DFT results

We ran DFT-LDA on tetragonal Fe₄RuSi₇ in I4/mmm, no. 139 (closely spaced dopants) (remark: doubtful: it includes the strain energy of another functional's geometry) and found that its interaction energy of the pair (negative for attraction) is 0.509 eV.

When triclinic Pd₈ON₁₅ in P1, no. 1 (middle pair) is calculated with PET-MAD-S 1.6 (machine-learned potential), the interaction energy of the pair (negative for attraction) is 0.015 eV.

We ran mBEEF on triclinic Ca₄LaY₃Te₇S in P1, no. 1 (closely spaced dopants) (remark: doubtful: it includes the strain energy of another functional's geometry) and found that its interaction energy of the pair (negative for attraction) is -0.162 eV.

When cubic Cr₇Ge in Im3̄m, no. 229 (long dopant–dopant distance) is calculated with DFT-LDA (remark: doubtful: it includes the strain energy of another functional's geometry), the interaction energy of the pair (negative for attraction) is 1.111 eV.

We ran DFT (PBEsol) on Zn11CdS2Se10 in P1 (close pair) (remark: doubtful: the reference from which the result counts may be unsound) and found that its interaction energy of the pair (negative for attraction) is -0.034 eV.

When trigonal Ta₅CdS₁₂ in P31m, no. 157 (middle pair) is calculated with DFT (r2SCAN) (remark: doubtful: it includes the strain energy of another functional's geometry), the interaction energy of the pair (negative for attraction) is -1.048 eV.

When monoclinic Bi₆As₂SbS₁₁ in Cm, no. 8 (middle pair) is calculated with PET-OMat-S+D3(BJ) (machine-learned potential) (remark: doubtful: the cell's symmetry or starting geometry may have kept it from a lower structure), the interaction energy of the pair (negative for attraction) is -0.361 eV.

When triclinic In₇PbO₁₂ in P1, no. 1 (closely spaced dopants) is calculated with DFT (PBEsol) (remark: doubtful: the reference from which the result counts may be unsound), the interaction energy of the pair (negative for attraction) is -0.171 eV.